According to DFT (r2SCAN), kurgantaite (SrCaB₅O₉Cl·H₂O) (remark: signs depend on the cell's orientation) has a piezoelectric coefficient d11 of -1.3 pC/N, a piezoelectric coefficient d12 of 0.5 pC/N, a piezoelectric coefficient d13 of -1.6 pC/N, a piezoelectric coefficient d14 of -5.6 pC/N, a piezoelectric coefficient d15 of -1.0 pC/N and a piezoelectric coefficient d16 of 1.8 pC/N.
At the r²SCAN+rVV10 and r²SCAN level, trigonal GaSiAsS [P3m1, No. 156] (remark: signs depend on the cell's orientation) shows a piezoelectric coefficient d15 of 0.4 pC/N, a piezoelectric coefficient d22 of 0.8 pC/N, a piezoelectric coefficient d31 of 0.5 pC/N and a piezoelectric coefficient d33 of -2.3 pC/N.
At the r²SCAN+rVV10 and r²SCAN level, triclinic ZnGa₂Te₃S [P1, No. 1] (remark: signs depend on the cell's orientation) shows a piezoelectric coefficient d21 of -1.3 pC/N, a piezoelectric coefficient d22 of 1.8 pC/N, a piezoelectric coefficient d23 of -0.3 pC/N, a piezoelectric coefficient d24 of -0.6 pC/N, a piezoelectric coefficient d25 of -1.4 pC/N and a piezoelectric coefficient d26 of -0.7 pC/N.
According to r²SCAN+rVV10 and r²SCAN, tetragonal zinc indium selenide (ZnIn₂Se₄) [P4̄2m, No. 111] (remark: signs depend on the cell's orientation) has a piezoelectric coefficient d14 of 7.9 pC/N and a piezoelectric coefficient d36 of 7.2 pC/N.